Computed values

o-lithium borohydride
functional: r2SCAN
density: 0.70 g/cc
energy relative to the most stable decomposition products: -63 meV atom⁻¹
E_coh: 3.23 eV atom⁻¹
experiment: density 660 kg/m³ (298 K)

NbHS2 (P63/mmc), temperature: 300, bands: hse06, carriers: holes, doping: 19
functional: AMSET (r2SCAN's bands fitted to HSE06's, with spin-orbit coupling)
Fröhlich scattering rate for holes in the pristine material at 300 K: 5.5 per ps
p-type Seebeck coefficient S (10¹⁹ cm⁻³, 300 K, AMSET): 428 μV/K

YOs3B2 (P6/mmm)
functional: r2SCAN
density: 14.16 g/cc
energy relative to the most stable decomposition products: 81 meV atom⁻¹
E_coh: 7.18 eV atom⁻¹
Fermi-level density of states: 0.47 per eV per atom

KAuSe2 (P4/mbm)
functional: HSE06
calculated lowest direct bandgap: 1.90 eV
bandgap calculated with spin–orbit coupling (SOC): 1.60 eV

Li5Mg2In2Al (R-3m), wavelength: 300, thickness: 10
functional: PBEsol, for the best-conducting or the mean polarisation
lowest plasmon resonance energy (max-conductivity or avg. polarization): 11.41 eV

ZrIr3B4 (P6_3/m)
functional: r2SCAN+rVV10, from the Fermi surface
average Drude plasma frequency: 3.07 eV

CuScS2 (P3m1)
functional: r2SCAN+D4
electron effective mass for density of states calculations: 2.17 mₑ
minimum energy separation to the next conduction band for states near the CBM: 1.52 eV
lightest principal electron mass: 0.79 mₑ
electron effective mass in the heaviest direction: 0.95 mₑ
energy separation to the next conduction band at the CBM: 1.72 eV
valence-band DOS effective mass: 1.27 mₑ

SrSn2 (P-3m1)
functional: r2SCAN
density: 5.43 g/cc
energy relative to the most stable decomposition products: 12 meV atom⁻¹
E_coh: 3.36 eV atom⁻¹
Fermi-level density of states: 0.09 per eV per atom

Na4HgP2 (R-3m)
functional: r2SCAN
optical permittivity ε_opt: 5.30

ilmenite-type zinc metagermanate
functional: r2SCAN
electronic part of the relative permittivity at the r²SCAN level: 4.01

HfZr2N3 (I4/mmm), wavelength: 633, thickness: 10
functional: r2SCAN, from the optical spectrum
conduction-electron plasma energy: 7.34 eV

beta-dipotassium ditelluride (P6_3/mmc)
functional: r2SCAN+rVV10
net spin moment: 0.00 μ_B/atom

LuZn3 (Pnma)
functional: r2SCAN
density: 8.98 g/cc
energy relative to the most stable decomposition products: -10 meV atom⁻¹
E_coh: 2.56 eV atom⁻¹
Fermi-level density of states: 0.38 per eV per atom

Zr2P3S (P4mm)
functional: r2SCAN
density: 5.01 g/cc
energy relative to the most stable decomposition products: 37 meV atom⁻¹
E_coh: 5.32 eV atom⁻¹
Fermi-level density of states: 0.18 per eV per atom

Na2TiWO6 (R3)
functional: HSE06
optical permittivity ε_opt: 3.60
min ω_opt(Γ): 165 cm-1
ω_max(Γ) with LO–TO splitting: 877 cm-1

Sr2Pt (R-3m)
functional: r2SCAN
density: 5.29 g/cc
energy relative to the most stable decomposition products: 40 meV atom⁻¹
E_coh: 3.76 eV atom⁻¹
Fermi-level density of states: 0.33 per eV per atom

GeSi2O6 (P4_2/mnm)
functional: r2SCAN
E_f: -2.51 eV atom⁻¹

K2TeI4 (P4/mmm)
functional: r2SCAN+rVV10
net spin moment: 0.00 μ_B/atom

SrCu2Al (R-3m)
functional: r2SCAN, for the best-conducting or the mean polarisation
lowest plasmon resonance energy (max-conductivity or avg. polarization): 11.21 eV

LuTeI (Pmmn)
functional: HSE06+D3
mean atomic volume: 34.4 A^3/atom

Nd2SbTe3 (P-4m2)
functional: r2SCAN+rVV10
range of the plasma energy ħω_p over all directions (highest minus lowest): 5.29 eV

Th3C5 (C2)
functional: r2SCAN+rVV10
mean atomic volume: 16.4 A^3/atom

PbSe6Br2 (C2/m)
functional: r2SCAN
optical permittivity ε_opt: 6.19

K2YScSe4 (P2/m)
functional: r2SCAN+rVV10
calculated E_g: 1.90 eV